Simulation summary

Compound & Case & Theory & Remark & Result \\
\hline
wurtzite gallium nitride & complex formed by lithium on the gallium site and iron on the gallium site (Li_Ga–Fe_Ga) & HSE06 & - & (+/0) donor level above the valence band 0.14 eV; (+/0) donor level below the conduction band 3.05 eV; (0/-) acceptor level above the valence band 0.64 eV; (0/-) acceptor level below the conduction band 2.55 eV; (-/2-) double acceptor level above the valence band 1.34 eV; (-/2-) double acceptor level below the conduction band 1.86 eV \\
monoclinic gallium(III) oxide & complex formed by an oxygen monovacancy and aluminum on the gallium site (V_O–Al_Ga) & HSE06 & Al_Ga–v_O(+2) has rearranged away from the named sites & (2+/0) transition level above the valence band 2.84 eV; (2+/0) transition level below the conduction band 1.34 eV \\